Computed values

compound	symmetry	case	functional	remark	formation energy [eV]
Ta2O5	Pbam	neutral O vacancy (site 3 of 3), 28-atom cell, O-rich	SCAN	doubtful: it includes the strain energy of another functional's geometry	6.48
Ge5Si	Imm2, #44	neutral Si-on-Ge antisite defect (next to 2 Ge and 2 Si), (001) biaxial strain ε = -0.75%, 54-atom cell, Ge-rich limit	DFT-PBEsol	doubtful	-0.04
ordered GaAs0.75Sb0.25	R3m, #160	neutral Ga-site vacancy (site 3 of 4), relative to the pure elements, supercell of 32 atoms	MACE-MPA-0 (machine-learned potential)	-	2.14
AuLa4LiO8	Cmmm, #65	neutral La-site vacancy (site 2 of 2), relative to the pure elements, supercell of 28 atoms	DFT-PBEsol	-	13.28
ordered GaTe0.25Se0.5S0.25	P3m1, #156	neutral Se-on-S antisite defect, relative to the pure elements, supercell of 32 atoms	PET-OMat-S+D3(BJ) (machine-learned potential)	-	0.19
ordered Cd0.25Zn0.75O	P3m1, #156	neutral O-site vacancy (site 3 of 8), relative to the pure elements, supercell of 48 atoms	DFT (r2SCAN)	-	4.24
Mg4AlSb	R-3m	neutral Mg vacancy (10-fold site), 24-atom cell, from the pure elements	DFT-PBEsol	doubtful	1.15
RuB2	Pmmn	neutral C interstitial, 24-atom cell, B-rich	DFT (r2SCAN)	-	5.47
SiGe	Imm2	neutral Ge vacancy, under -1% of biaxial strain in the (001) plane ({100} on the underlying tetragonal axes), 32-atom cell, Si-rich	DFT-PBE	doubtful: it includes the strain energy of another functional's geometry	2.89
antiferrodistortive TiSrO3	-	neutral O-site vacancy (6-fold site), relative to the pure elements, supercell of 40 atoms	SevenNet-l3i5+D3(BJ) (machine-learned potential)	-	5.14
PdTa2S6	C2/m, #12	neutral interstitial H, relative to the pure elements, supercell of 27 atoms	SevenNet-l3i5 (machine-learned potential)	doubtful: it includes the strain energy of another functional's geometry	0.28
ordered AlP0.75As0.25	R3m, #160	neutral P-site vacancy (site 2 of 3), relative to the pure elements, supercell of 32 atoms	DFT-PBE	doubtful	4.08